First-principles data

KNa4CuO2Se [#123] (-1.5% [001] uniaxial strain) was studied in N12, where its softest optical mode frequency at q = 0 (negative if unstable) equals 74.29 cm-1, its mean high-frequency relative permittivity equals 3.487, its mean long-wavelength refractive index equals 1.867 and its optical birefringence (extraordinary minus ordinary) equals 0.030.
Within HSE06, CdCN2 [R-3m] is found to have a softest optical mode frequency at q = 0 (negative if unstable) of 179.1 cm-1.
Within rVV10, P [P2/m] is found to have a softest optical mode frequency at q = 0 (negative if unstable) of 146.2 cm-1.
Within r²SCAN, ordered HgSn0.5Ge0.5P2 [#82] is found to have a softest optical mode frequency at q = 0 (negative if unstable) of 37.64 cm-1.